With SevenNet-0 (machine-learned potential), we obtain for ReSrTeO$_6$ [P312] a V/N of 15.7 Å³/atom.
With TPSS, we obtain for AlAgSe$_2$O$_8$ [C2/m] (pressure: 2 GPa) a m$_e$* of 0.45 mₑ.
With HSE06+D3(BJ), we obtain for PtTi$_2$Se$_6$ [C2/m] (pressure: 6 GPa) a V/N of 18.8 Å³/atom.
Calculations on IrCo$_2$TiSi$_5$ [P3m1] with PET-OMat-S (machine-learned potential) yield a min. optical phonon freq. at Γ (imag. as negative) of 81.59 cm-1.
Calculations on GaInBa$_2$O$_5$ [Cm] (+0.5% equibiaxial strain in (001)) with DFT (r2SCAN) yield a m$_e$* of 0.35 mₑ.
With DFT (r2SCAN), we obtain for Ru$_5$AgCo$_4$ [P4/mmm] (uniaxial strain ε = +1% along [100]) (remark: doubtful) a V/N of 12.8 Å³/atom.
Calculations on RhThAs [F-43m] with hybrid DFT (HSE06) yield a V/N of 22.5 Å³/atom.
Calculations on AuCuKFrTe$_2$ [P3m1] with PET-MAD-S 1.6 (machine-learned potential) yield a V/N of 33.5 Å³/atom.
With r²SCAN+D3(BJ), we obtain for Mg$_2$Sr$_2$SiGe [Pmc2$_1$] a heat of formation of -0.56 eV atom⁻¹.
Calculations on KHCl$_2$ [R-3m] with PET-OMat-S+D3(BJ) (machine-learned potential) yield a V/N of 30.4 Å³/atom.
With hybrid DFT (HSE06), we obtain for Cu2Ag6In [Immm] a theoretical E$_{gap}$ of 0.00 eV.
With SevenNet-0 (machine-learned potential), we obtain for Hf4Si2CN [P-3m1] an elastic tensor component C$_{44}$ of 91.46 GPa, a Poisson's ratio ν$_H$ in the Hill approximation of 0.320, a longitudinal wave speed c$_L$ in a polycrystal of 4.879 km s⁻¹, an aggregate shear-wave velocity V$_S$ of 2.512 km s⁻¹ and an elastic Debye temperature θ$_D$ of 336.6 K.
With r²SCAN-L, we obtain for GaCdNi$_2$Fe$_4$ [P-4m2] a net spin moment of 1.31 Bohr magnetons per atom.
With hybrid DFT (HSE06), we obtain for Rb2AgTlF6 [C2/m] (-1% uniaxial strain along [100]) a theoretical minimum direct band gap of 2.690 eV, a strain energy of 0.245 meV/atom and a uniaxial stress (+ tensile, − compressive) of -0.301 GPa.
Calculations on Hg$_4$MgSe$_2$Te$_3$ [R3m] with hybrid DFT (HSE06) yield a theoretical E$_{gap}$ of 0.00 eV.
With PET-MAD-S 1.6 (machine-learned potential), we obtain for GaLa$_2$Te [R-3m] an isotropic shear modulus μ (Hill approximation) of 19.81 GPa, an E$_{Hill}$ of 52.65 GPa, an energy relative to the Cmcm phase of 103.3 meV/atom, a Poisson's ratio ν$_H$ in the Hill approximation of 0.329, a longitudinal wave speed c$_L$ in a polycrystal of 3.606 km s⁻¹ and an aggregate shear-wave velocity V$_S$ of 1.820 km s⁻¹.
Calculations on Bi$_3$SbV$_4$O$_{16}$ [P2] (-1.6% equibiaxial strain in (100)) with DFT (r2SCAN) yield a longest V–neighbour distance in the first coordination sphere of 1.805 Å and a strain along the (100) plane normal of 1.236 %.
Calculations on Cu$_4$Co$_3$Ta$_3$ [P3m1] with PET-OMat-S (machine-learned potential) yield a V/N of 13.9 Å³/atom.
Calculations on PtCo$_3$Fe$_2$ [P-3m1] (+2.4% strain along the [0001] axis, no transverse cell relaxation) with DFT (PBEsol) yield a net spin moment of 1.77 Bohr magnetons per atom.
With MVS, we obtain for C$_4$H$_8$CuN$_2$O$_4$ [P2$_1$/c] (pressure: 2 GPa) a highest spin moment of any atom of 0.610 μB.
With PET-OMat-S (machine-learned potential), we obtain for NiSiP$_2$ [Ima2] a K$_0$ of 105 GPa.
With DFT (r2SCAN), we obtain for BaHfSb2O8 [C2/m] (+1.5% biaxial strain in the (001) plane) (remark: doubtful) a directionally averaged hole effective mass (harmonic mean) of 3.749 mₑ.
With HSE12, we obtain for GaNi$_5$Ti$_4$ [P4/mmm] a theoretical E$_{gap}$ of 0.00 eV.
With PET-OMat-S (machine-learned potential), we obtain for SnBa$_5$S$_6$ [C2/m] an isotropic shear modulus μ (Hill approximation) of 23.96 GPa, an E$_{Hill}$ of 60.21 GPa, a Poisson's ratio ν$_H$ in the Hill approximation of 0.256, a longitudinal wave speed c$_L$ in a polycrystal of 4.133 km s⁻¹, an aggregate shear-wave velocity V$_S$ of 2.366 km s⁻¹ and an elastic Debye temperature θ$_D$ of 245.9 K.